First-principles data

According to r²SCAN+rVV10, I in #63 has a density of 5.07 g/cm³ and an E$_{coh}$ of 1.47 eV/atom. In the lab, I (orthorhombic, Cmce) shows a density of 4.94 g/cm³ (293 K) and a cohesive energy of 1.11 eV per atom.

According to DD-RSH-CAM with spin-orbit coupling, CdInGaTe$_4$ in #82 has a calculated band gap of 1.3 eV.

At the optB86b-vdW level, IrSbTe in P213 shows a density of 10.90 g/cm³ and an energy above the convex hull of competing phases of -83 meV per atom. Experimentally, it has a density of 11.2 g/cm³ (pyrite type, 298 K, ordered, X-ray density).

According to linear response in r²SCAN, Na$_2$Au$_3$Sn in #166 has a dimensionless e-ph coupling constant of 0.44.

According to r2SCAN, KGeSiH in #31 has a volume per atom of 21 A^3/atom.

At the r2SCAN level, K2NiF4-type Rb2MgF4 in I4/mmm shows a ΔE$_f$ of -3.4 eV/atom.

According to r2SCAN, LiNbO3-type ZnTiO$_3$ has a density of 5.22 g/cm³, an energy above the convex hull of competing phases of 35 meV per atom and an E$_{coh}$ of 5.56 eV/atom. When ZnTiO3 (R-3) is measured, the density is 5.16 g/cm³.

According to r2SCAN, GeS in #186 has a density of 2.98 g/cm³, an energy above the convex hull of competing phases of 107 meV per atom and an E$_{coh}$ of 3.61 eV/atom. Experimentally, GeS (Pnma) has a cohesive energy of 715 kJ/mol (heats of formation). Experimentally, GeS (amorphous) has a density of 3.31 g/cm³.

According to r²SCAN+rVV10, Tl$_2$ZnTe$_2$ in #72 (remark: without LO-TO splitting) has a highest-frequency Γ mode without LO–TO splitting of 183 cm^-1.

According to r2SCAN, RbTaF$_6$ in #148 has a density of 4.86 g/cm³, an energy above the convex hull of competing phases of -58 meV per atom and an E$_{coh}$ of 5.27 eV/atom.

At the r2SCAN level, Co$_3$PtN in #221 shows a volume per atom of 11 A^3/atom.

According to rev-vdW-DF2, β-PtO2 in Pnnm has a net spin moment of 0.0 μ_B/atom.

According to r2SCAN, NbRh2B2 in P31 has a √⟨v_F²⟩ of 1.66 10⁵ m/s.

According to PBE, Li$_6$B$_2$H in #187 has a ΔE$_f$ of -0.1 eV/atom.

At the r²SCAN+rVV10 level, PbGa2SiS6 in P1 shows a maximum thickness-mode coupling k_t² for longitudinal bulk acoustic waves of 15.4 %, a piezoelectric charge coefficient d$_{33}$ along the direction of its maximum of 48.8 pC/N, an e$_{33}$,max of 1.42 C/m², a largest g$_{33}$ over all crystal orientations of 243.3 mV m/N, a hydrostatic piezoelectric strain constant of 28.1 pC/N and a maximum shear piezoelectric coefficient of 95.1 pC/N.

At the r2SCAN level, CsTaO3 in R3m shows a volume per atom of 15 A^3/atom.